Calculated properties

α-Al2O3(0001), hydroxylated, 15.3 bridging OH groups/nm², reaction O-H* + Sb(OEt)3 → O-Sb(OEt)2* + EtOH (first ligand exchange), 1.37 nm² simulation cell by ωB97M-V//r2SCAN+rVV10 (remark: r2SCAN+rVV10 missed its lab check on barriers) -> Ea (relative to the adsorbed state) 0.81 eV, transition-state energy relative to the separated reactants -0.49 eV, energy barrier of the reverse surface reaction, from adsorbed products 0.05 eV, overall energy barrier including desorption (largest rise from any state to a later one) 0.81 eV